Computed values

Al4GeO8 (C2/m, monoclinic), V_{Al}^{×} defect (4-fold site), pure-element reservoirs, 26-atom supercell | r2SCAN+D3(BJ) (remark: doubtful: it includes the strain energy of another functional's geometry) | energy of formation 12.91 eV
C (R-3m), Ga substituting for C, under +0.5% of biaxial strain in the (111) plane, 1 in 32 | PBE0 | computed largest energy gap near the Fermi level 4.118 eV | computed gap between the highest occupied and lowest unoccupied levels 0.000 eV [experimental value: undoped C (diamond, Fd-3m): band gap 5.4 eV (300 K)]